Simulation summary

Within r2SCAN meta-GGA, monoclinic N$_3$SSc$_4$ (space group C2/m) is found to have a 300 K resistivity of 8-nm-wide square nanowires calculated with the r²SCAN functional of 42.3 μΩ·cm and a density × phonon-limited electrical resistivity at 300 K of 77.8 μΩ cm g/cm³.
orthorhombic Al$_4$LiRu$_3$ (space group Pmmm) was studied in r2SCAN meta-GGA, where its 300 K resistivity of 8-nm-wide square nanowires calculated with the r²SCAN functional equals 23.8 μΩ·cm.
trigonal Pt$_2$Sb$_2$SrY (space group P-3m1) was studied in r2SCAN meta-GGA, where its 300 K resistivity of 8-nm-wide square nanowires calculated with the r²SCAN functional equals 37.1 μΩ·cm.
Within r2SCAN meta-GGA, CrB-type yttrium monosilicide is found to have a 300 K resistivity of 8-nm-wide square nanowires calculated with the r²SCAN functional of 17.1 μΩ·cm and a density × phonon-limited electrical resistivity at 300 K of 105.8 μΩ cm g/cm³.
tetragonal HSiY (space group I4$_1$/amd) was studied in r2SCAN meta-GGA, where its 300 K resistivity of 8-nm-wide square nanowires calculated with the r²SCAN functional equals 73.2 μΩ·cm.